Calculated properties

## a free-standing (110) film of 9 cation layers cut from rock salt (Fm-3m) ZnO, bare
r2SCAN+rVV10 results
remark: not checked against measurements
average cation Bader charge in cation layer 1 from the surface (averaged over both surfaces): 1.23 e
average cation Bader charge in cation layer 2 from the surface (averaged over both surfaces): 1.30 e
average cation Bader charge in cation layer 3 from the surface (averaged over both surfaces): 1.32 e
average cation Bader charge in cation layer 4 from the surface (averaged over both surfaces): 1.32 e
average cation Bader charge in cation layer 5 from the surface (averaged over both surfaces): 1.32 e

## the aqueous equilibrium [MoO2(OH)2(H2O)] + H2O2 ⇌ [MoO2(O2)(H2O)2] + H2O, ligand, in any protonation state: peroxide
r2SCAN-D4/SMD//B3LYP-D4 with no outer waters results
remark: not checked against measurements, and ωB97M-V/SMD's mean absolute error on binding constants is 8.1 log units
log K$_{eq}$ at 25 °C: 2.7

## hydroxylated β-Ga2O3(010), with 5.8 terminal OH and 5.8 bridging OH per nm², after replacing 0.7 OH per nm² by F, reaction OH(surface) + HF(g) → F(surface) + H2O(g), 1.37 nm² cell
rev-vdW-DF2//r2SCAN+rVV10 results
remark: not checked against measurements
average reaction energy from zero to this coverage: -0.38 eV

## amorphous InGaZnO$_{4}$ with a low mass density of 4.75 g cm⁻³, In atom (with a share of the trapped electrons; neighbours O at 2.13, 2.15, 2.19, 2.22 and 2.46 Å; nearest metal Ga at 2.62 Å; 3.14 Å from the defect) at interstitial H (charge -1; as a hydroxyl; nearest metals Ga at 2.4 Å, Zn at 2.5 Å, In at 2.5 Å, Zn at 3.0 Å and In at 3.0 Å)
LAK ΔSCF on r2SCAN geometries results
remark: not checked against measurements; a learned potential made the glass; it may ionize in a larger cell; metals trap two of the electrons, and in HSE06 such forms are almost never as stable as charge +1; without the cell's charged background, about 0.2 eV higher per unit of positive charge
In 3d core-level binding energy shift relative to the In average in the defect-free film: -0.80 eV

## the reaction Al(EtCp)I* → Al(EtCp)* + I* on Al/Ni-terminated NiAl(110)
RPBE//rev-vdW-DF2 results
remark: no saddle was found on the path
forward barrier on the proposed reaction coordinate, measured from the adsorbed reactant: 0.00 eV

## amorphous SiO$_{2}$ surface with an OH density of 4.1 nm⁻², reaction O-SiH3* + H2O → O-SiH2(OH)* + H2 (co-reactant's ligand exchange; following O-H* + SiH3(NiPr2) → O-SiH3* + HNiPr2; the grafted Si is bonded to one O of the surface), 1.45 nm² supercell
transition-state theory on ωB97M-V//r2SCAN+rVV10 with a CCSD(T) cluster correction results
remark: r2SCAN+rVV10 missed its lab check on barriers; one patch of a glass that a learned potential made
log10 of the rate constant in s⁻¹ from the adsorbed state at 300 °C: -1.8
log10 of the rate constant in s⁻¹ from the adsorbed state at 400 °C: -0.1

## beta-silicon nitride, phosphorus-on-silicon substitution, charge -2, spin 1/2, about C1 symmetry, nucleus: N with 2 Si at 1.73 Å and 1 P at 1.76 Å, 1.76 Å from the atom with the most spin
DD-PBE0 on HSE06 geometries results
remark: this charge is never the stable one
isotropic ¹⁴N hfcc: 1.03 MHz
¹⁴N anisotropic hyperfine constant b (A∥ = a + 2b): 2.60 MHz
C$_{Q}$(¹⁴N): -2.96 MHz
atomic spin population (Voronoi partitioning): 0.057 electrons

## cubic diamond (carbon), substitutional copper, charge 0, spin 3/2, about Td symmetry, nucleus: Cu with 4 C at 1.79 Å, part of the defect and with the most spin
PBEsol on HSE06 geometries results
atomic spin population (Voronoi partitioning): 0.700 electrons

## a-In–Ga–Zn–O with cation ratio In:Ga:Zn = 3:1:2, O atom (bonded to 2 In and 2 Zn at 1.94 to 2.16 Å), non-defective cell, melt-quench realization 5
LAK on r2SCAN geometries results
remark: such values missed their lab check; a learned potential made the glass
¹⁷O quadrupolar coupling constant C_Q: -1.68 MHz

## h-BN-like Al$_{0.75}$Sc$_{0.25}$N with 18.8% Si and 6.25% compensating vacancies on the cation sublattice, constrained to be planar, fully relaxed, single Al$_{24}$Sc$_{12}$Si$_{9}$N$_{48}$ SQS
DFT (r2SCAN) results
remark: not checked against measurements
energy relative to the wurtzite phase: 137.8 meV per formula unit

## single Mo adatom on the Cu_0.75In_0.25 top layer of Cu(100)
r2SCAN+rVV10 results
remark: this method missed its lab check on metal adatoms; functionals disagree on its spin; the added element's arrangement is assumed; one such structure, met by chance
E$_{ads}$ (free-atom reference) after it has entered or rearranged the surface: -3.462 eV

## the intermediate in the aqueous cleavage of the Si-N bond of Si(NHSiH3)2(OH)-NHSiH3 (a cluster model of silicon nitride) by two HF, 3 further explicit waters, etchant at 1 mol/L, its parts already together, associative path; at this point: adduct
B3LYP-D4/C-PCM results
internuclear distance of the scissile Si–N bond to the leaving group: 2.090 Å
internuclear separation R(Si–F) of the new bond: 1.711 Å
new bond–leaving group bond angle: 179 degrees